CsCl-type HfOs by PET-OMAD-S (machine-learned potential) => longitudinal speed of sound in a polycrystal 4.448 km/s, transverse speed of sound in a polycrystal 2.433 km/s, elastic Debye temperature 315.6 K
Ru-Ir compound Ru3Ir (space group Pm-3m) by DFT (PBEsol) => longitudinal speed of sound in a polycrystal 6.675 km/s, transverse speed of sound in a polycrystal 3.965 km/s, elastic Debye temperature 548.6 K